rev-vdW-DF2 predicts that the band of the skeletal bend at C bonded to three C and Hf (3 modes per cell) at the reacting site after the step O-H* + Hf(MeCp)2Me(OMe) → O-Hf(MeCp)2(OMe)* + CH4 on α-cristobalite SiO₂(101) with a single-silanol density of 4.9 nm⁻² (1.6 nm² cell) (remark: not checked against measurements; the product may have lower forms) has an absolute IR intensity A per cell (E-field perpendicular to the surface) of 0.7 km/mol.